r2SCAN+rVV10 run on fluorinated α-Al2O3(1-102), with 8.2 terminal F and 8.2 bridging F per nm², etch step *AlF + HF(g) → *AlF-F + H (on 1 O), where F is shared with Al and Al (HF splitting its H-F bond), at a site with one Al that starts bonded to O at 1.83, O at 1.85, O at 1.88, O at 1.94, O at 2.00 and F at 1.93 Å, 1.22 nm² cell (remark: the surface is metastable, as it has a lower form) finished: calculated gap of the thin slab with its surface states (before the step) = 6.23 eV
ωB97M-V//ωB97X-D3(BJ) run on gas-phase dissociative electron attachment e⁻ + Hf(NiPr2)(OMe)3 → Hf(NiPr2)(OMe)2 + OCH3⁻ (remark: not checked against measurements) finished: thermochemical threshold energy at 0 K = 3.69 eV
r2SCAN with half a core hole run on amorphous InGaZnO_x (In/Ga/Zn molar ratio 3/1/1), O atom (neighbours In at 2.11 Å (which has 5 O), In at 2.16 Å (5 O), In at 2.26 Å (5 O), In at 2.52 Å (6 O)), defect-free, quenched sample 8, 1 eV broadening, energy scale calibrated to ZnO's measured peak (remark: not checked against measurements; a learned potential made the glass) finished: peak cross-section of the O K-edge absorption (1st of 3 peaks) = 1.28 Mb, peak cross-section of the O K-edge absorption (2nd of 3 peaks) = 0.63 Mb, peak cross-section of the O K-edge absorption (3rd of 3 peaks) = 0.95 Mb
RPBE run on Mg diffusion in fcc Ir (bulk) (remark: the same calculation in r2SCAN missed its lab check) finished: energy of the substitutional Mg above the most stable state of Mg there = 0.00 eV, energy of the pair of substitutional Mg and a vacancy on Ir sites above the most stable state of Mg there = 1.51 eV
RPBE run on Si at the symmetric Σ5 (310)[001] tilt GB in W (bcc), 1.26 solute atoms per nm² (remark: the same calculation in r2SCAN missed its lab check) finished: segregation energy from its most stable site in bulk W (negative if bound) (most stable site) = -1.05 eV
r2SCAN+rVV10 run on wurtzite GaN with Fe on 4.17% of the cation sites, stress-free, one quasi-random Ga46Fe2N48 cell, lowest unconstrained path found for polarization reversal in 48 formula units finished: volume per cation site (at the transition state) = 23.21 Å³, c/a ratio (at the transition state) = 1.643, calculated band gap (at the transition state) = 1.85 eV
ωB97M-V//r2SCAN+rVV10 run on GaF3(01-12) at its fivefold site, ligand transfer F* + Al(C2H5)3 → C2H5* + AlF(C2H5)2, which hands C2H5 to a top Ga atom (originally bonded to 5 F), 2.01 nm² cell (remark: r2SCAN+rVV10 missed its lab check on barriers; a lower path may exist) finished: activation barrier (from the adsorbed state) = 0.51 eV, transition-state energy (relative to the separated reactants) = -2.25 eV, reverse barrier (from the adsorbed products) = 0.55 eV
binary-encounter-Bethe (BEB) theory on G0W0 levels//ωB97X-D3(BJ) run on gaseous HfCpBr3, name: tribromo(cyclopentadienyl)hafnium (remark: not checked against measurements) finished: total electron-impact ionization cross section at 10 eV = 0.102 Å², total electron-impact ionization cross section at 12 eV = 1.71 Å², total electron-impact ionization cross section at 15 eV = 6.15 Å², total electron-impact ionization cross section at 20 eV = 13.0 Å², total electron-impact ionization cross section at 30 eV = 21.7 Å², total electron-impact ionization cross section at 50 eV = 27.8 Å²
r2SCAN molecular dynamics run on clean Si(100)-p(2×2) with buckled dimers, one impact of a neutral 12 eV H atom, incident along the normal, on a line that passes 1.79 Å from Si at the top and 0.84 Å from Si 1.4 Å below the top, slab at 0 K, depths below the host's highest atom, negative above it (remark: one trajectory, not a mean) finished: distance from the projectile to its nearest atom (at 0.2 fs) = 3.08 Å, distance from the projectile to its nearest atom (at 1.5 fs) = 2.59 Å, distance from the projectile to its nearest atom (at 2.8 fs) = 2.17 Å, distance from the projectile to its nearest atom (at 4 fs) = 1.84 Å, distance from the projectile to its nearest atom (at 5.3 fs) = 1.65 Å, distance from the projectile to its nearest atom (at 6.6 fs) = 1.20 Å
r2SCAN run on ZrHfO4 (P21, #4), Cd incorporated on the Zr sublattice, an ordered alloy (remark: this charge state isn't settled) finished: distance from the Cd atom to its nearest neighbour, O (charge +1) = 2.12 Å, displacement of the Cd atom from the lattice site (charge +1) = 0.03 Å
RPBE//rev-vdW-DF2 run on Cu(CH3NC(CH2)NCH3)* -> Cu* + CH3NC(CH2)NCH3* on θ-CuAl2(101), Al/Cu terminated (remark: this method puts whole depositions too far uphill) finished: reaction energy (each species adsorbed separately) = -0.10 eV
r2SCAN + T-matrix and Boltzmann transport run on zinc-blende BP (F-43m), interstitial W, neutral, 1e20 defects/cm³ (remark: this method missed its lab check; rough, as a distortion around the defect is nearly unstable; its structure depends on the supercell's size) finished: reduction of the lattice thermal conductivity at 300 K = 86 %, added thermal resistivity at 300 K = 13 m K/kW
r2SCAN + Kubo-Greenwood on PBEsol geometries run on OsSi (Pm-3m), antisite disorder, long-range order parameter 0.75, where 1 is ordered and 0 random, begun with parallel moments, atoms at rest, averaged over directions (remark: not checked against measurements; the true value may be far higher, owing to localization; run without spin, though such a defect may be magnetic; spin-orbit coupling, which is left out, would probably raise it; the lattice partly rebuilt itself on relaxing; this functional tends to overestimate metals' moments; relaxed without spin) finished: residual resistivity of one spin channel alone (spin parallel to the starting moments) = 670 μΩ cm, residual resistivity of one spin channel alone (spin antiparallel to the starting moments) = 670 μΩ cm
r2SCAN ΔSCF on r2SCAN+rVV10 geometries run on bare Al(111), O atom (in H2O; bonded to 2 H, and to Al of the surface) of reacted H2O2 (split into H2O (on Al) and O (on Al)), coverage 0.91 per nm² (remark: not checked against measurements; other products may be lower) finished: core-level O 1s binding-energy shift (relative to O bonded to H and O in gaseous H2O2, after adding the adsorbate-free surface's work function) = -2.08 eV, initial-state part of the O 1s shift (relative to O bonded to H and O in gaseous H2O2, after adding the adsorbate-free surface's work function) = 1.13 eV, final-state (screening) part of the O 1s shift (relative to O bonded to H and O in gaseous H2O2, after adding the adsorbate-free surface's work function) = -3.21 eV
HSE06 (partly with r2SCAN force constants) + Boltzmann transport (3- and 4-phonon and isotope scattering) run on baddeleyite (ZrO2), 300 K, relaxation-time approximation (remark: the host's anharmonic force constants fit less well than usual) finished: phonon mean free path (below which 10% of the heat is carried) = 2.4 nm, phonon mean free path (below which 50% of the heat is carried) = 27 nm, phonon mean free path (below which 90% of the heat is carried) = 230 nm
r2SCAN+rVV10//rev-vdW-DF2 run on the reaction MoF6* + SiCl3* → MoF5* + SiCl3F* on Mo/Si-terminated tetragonal MoSi2(110) (remark: this method puts whole depositions too far uphill) finished: reaction energy (each species adsorbed separately) = -2.01 eV
r2SCAN with semicore states run on amorphous In-Ga oxide (In:Ga = 2:1), O atom (bonded to 2 In and 1 Ga at 1.82 to 2.14 Å), defect-free, quenched sample 5 (remark: such values missed their lab check; a learned potential made the glass) finished: quadrupole coupling C_Q of ¹⁷O = 4.95 MHz
rev-vdW-DF2 run on Cl elimination from adsorbed RhCl(CO)2 to adsorbed Rh(CO)2 on Si-terminated RhSi(011) (MnP-type, lattice axes b < a < c) carrying 12.6 H/nm², 1.58 nm² cell (remark: the layer rearranges into a higher form than its reference, and a lower one may exist) finished: Rh-Cl distance in the transition state (breaking bond) = 3.03 Å, magnitude of the transition state's imaginary frequency (rigid slab) = 74 cm-1, net Bader charge on the adsorbate in the transition state = -0.97 e, zero-point correction to the forward barrier = -0.03 eV
r2SCAN run on Ta replacing Si at the (113) twin boundary of C54-type TiSi2, 2.79 solute atoms per nm², with a the shortest axis and c the longest finished: shortest Ta-Si distance = 2.69 Å, shortest Ta-Ti distance = 2.80 Å, Bader charge of the Ta solute = 0.59 e, expansion normal to the boundary, relative to the clean one = 0.15 Å
r2SCAN run on amorphous InGaZnO_x (In/Ga/Zn molar ratio 1/4/1), O atom (of a hydroxyl; neighbours Zn at 2.01 Å (which has 4 O), In at 2.16 Å (5 O); H at 0.966 Å; 0.97 Å from the defect) at interstitial H (charge -1; as a hydroxyl; nearest metals Zn at 2.7 Å, In at 2.7 Å, In at 3.1 Å, Zn at 3.2 Å and Ga at 3.3 Å) (remark: not checked against measurements; a learned potential made the glass; metals trap two of the electrons, and in HSE06 such forms are almost never as stable as charge +1; without the cell's charged background, about 0.2 eV higher per unit of positive charge; with the core hole its sign may differ) finished: initial-state O 1s binding-energy shift (relative to its element's mean in the defect-free film) = 0.04 eV, initial-state O 1s binding-energy shift (relative to the same atom without the defect) = 0.74 eV
r2SCAN+rVV10 with HSE06 band edges run on Ge4SeS3 (P-1), N on Se's site, an ordered alloy (remark: a further charge may be stable; this method missed its lab check) finished: highest stable charge = 0.00 e, lowest stable charge = -1 e
r2SCAN run on additional F atom in a-W36Si14N50, in one cell, at the highest saddle of the easiest endless path, with nearby atoms Si 1.76, W 2.05, N 2.25 Å away, without zero-point energy (remark: not checked against measurements; the glass itself settled at a site, which makes this unsure; a most stable site has a host atom moved to another place, and a lower one may have been missed; for H in metallic glasses such barriers are mostly above the measured ones; a learned potential made the glass) finished: activation energy of diffusion = 4.31 eV
r2SCAN run on amorphous InGaZnO_x (In/Ga/Zn molar ratio 4/1/1), In atom (bonded to 4 O and 1 H; to 5 O without the defect; 2.12 Å from the defect) at an O vacancy holding two H (charge +2; as one H on metal and a hydroxyl; the missing O was bonded to 3 In; nearest metals In at 2.1 Å, In at 2.1 Å, In at 2.2 Å, In at 3.0 Å and In at 3.5 Å) (remark: not checked against measurements; a learned potential made the glass; the structure isn't a minimum in HSE06; without the cell's charged background, about 0.2 eV higher per unit of positive charge; with the core hole its sign may differ) finished: initial-state In 1s binding-energy shift (relative to its element's mean in the defect-free film) = 0.48 eV, initial-state In 1s binding-energy shift (relative to the same atom without the defect) = 0.62 eV
r2SCAN on r2SCAN+rVV10 geometries run on substrate-free Hf0.5Zr0.5O2 film 6 cation layers thick, cut parallel to the (101) plane of the tetragonal P42/nmc crystal, indexed on a 3.6 × 3.6 × 5.2 Å cell, Hf and Zr in alternate planes, with 2 H2O taken up on each face, doped with 1 La for Hf and 1 interstitial H per 45 Å² cell, dopants in the second cation layer at the face with the higher vacuum level before doping (remark: not checked against measurements) finished: solution energy (taking up hexagonal La2O3 and H2O and giving off monoclinic HfO2) = -0.603 eV per La
DD-r2SCAN run on diamond-cubic Ge (Fd-3m), S on Ge's site next to a vacancy of Ge, in its lowest form at each charge finished: relaxation volume (charge +1, Fermi level at the valence band top) = -14.1 Å³, relaxation volume (charge +1, Fermi level at the conduction band bottom) = -6.4 Å³, slope of the formation energy with tensile biaxial strain in the (001) plane (charge +1, Fermi level at the valence band top, minimum over orientations) = 56 meV/%, slope of the formation energy with tensile biaxial strain in the (001) plane (charge +1, Fermi level at the valence band top, maximum over orientations) = 141 meV/%, slope of the formation energy with tensile strain under uniaxial stress along [110] (charge +1, Fermi level at the valence band top, minimum over orientations) = -21 meV/%, slope of the formation energy with tensile strain under uniaxial stress along [110] (charge +1, Fermi level at the valence band top, maximum over orientations) = 160 meV/%
PBEsol run on Co (Fm-3m, #225), in tension along [100], other stresses relaxed (remark: past the first instability in PBEsol) finished: transverse strain (along [010], at 45% tensile strain) = -7.1 %, transverse strain (along [010], at 47.5% tensile strain) = -7.3 %
G0W0@ωB97X-D3(BJ)//ωB97X-D3(BJ) run on gaseous Zr(NEt2)2, name: bis(diethylamido)zirconium (remark: not checked against measurements; a ground state's spin is unsure; spin-contaminated) finished: binding energy of occupied level 19 (counted from the highest, with levels of like energy grouped) = 20.7 eV, binding energy of occupied level 20 (counted from the highest, with levels of like energy grouped) = 22.7 eV, binding energy of occupied level 21 (counted from the highest, with levels of like energy grouped) = 24.3 eV, binding energy of occupied level 22 (counted from the highest, with levels of like energy grouped) = 27.0 eV, binding energy of occupied level 23 (counted from the highest, with levels of like energy grouped) = 35.5 eV
r2SCAN+rVV10 run on oxygen-deficient monoclinic HfO2 (P21/c) with La at a cation fraction of 6.25%, compensating vacancies at 1.56% of the oxygen positions and plane-by-plane dopant filling of contiguous cation planes normal to the polar cell's b axis, stress-free, Hf30La2O63 cell (remark: not checked against measurements) finished: energy relative to the polar Pca21 phase = -22.4 meV per formula unit
transition-state theory on HSE06-D3(BJ)//r2SCAN+rVV10 with a ωB97M-V cluster correction run on amorphous SiO2 with 4.1 F per nm², etch step (*O)2SiF2 + FNO(g) → (*O)SiF3 + *ONO (FNO breaking the Si-O back bond; once the site has reacted with 1 HF), at the Si that starts bonded to F at 1.56, F at 1.57, O at 1.60 and O at 1.60 Å, whose 1.60 Å bond breaks, 1.45 nm² cell (remark: r2SCAN+rVV10 missed its lab check on barriers; a lower path may exist; one patch of a glass that a learned potential made; one site of one small amorphous model; the surface is metastable, as it has a lower form) finished: log10 of the rate of crossing the barrier in s⁻¹ (from the gas at 1 Torr, per free site, 25 °C) = -1.8, log10 of the rate of crossing the barrier in s⁻¹ (from the gas at 1 Torr, per free site, 250 °C) = -0.7, log10 of the rate of crossing the barrier in s⁻¹ (from the gas at 1 Torr, per free site, 600 °C) = 0.0, log10 of the rate constant of crossing the barrier in s⁻¹ (from the adsorbed state, 25 °C) = 4.9, log10 of the rate constant of crossing the barrier in s⁻¹ (from the adsorbed state, 250 °C) = 7.5, log10 of the rate constant of crossing the barrier in s⁻¹ (from the adsorbed state, 600 °C) = 8.9
r2SCAN+rVV10 run on otherwise H-terminated 4H-SiC(0001) with bilayer steps, reaction Al(CH3)3(g) → Al(CH3)2* + CH3* (dissociative adsorption; Al(CH3)2 goes to the C atom and CH3 to the Si atom) at an atom of a step's edge and a top atom bonded to it (bare C and bare Si), 2.62 nm² cell finished: zero-point correction to the adsorption energy before reaction = 0.01 eV
PBEsol on r2SCAN geometries run on MoP (P-6m2), Au migration by the vacancy mechanism, on Mo's site, paired with a vacancy of Mo (remark: the same calculation in r2SCAN missed its lab check; a structure wasn't relaxed in its final electronic state; a saddle isn't fully relaxed) finished: activation energy of diffusion at a fixed vacancy concentration = 3.77 eV
LAK on r2SCAN geometries run on amorphous In-Ga-Zn oxide (In:Ga:Zn = 1:3:6), O atom (bonded to 2 Ga and 1 Zn; 3.71 Å from the defect) at an O vacancy (charge +2; the missing O was bonded to 1 Ga and 3 Zn; nearest metals Zn at 2.2 Å, Ga at 2.3 Å, Zn at 2.5 Å, Zn at 2.6 Å and Ga at 3.1 Å) (remark: such values missed their lab check; a learned potential made the glass; includes a lasting rearrangement of the glass) finished: quadrupole coupling C_Q of ¹⁷O = 5.27 MHz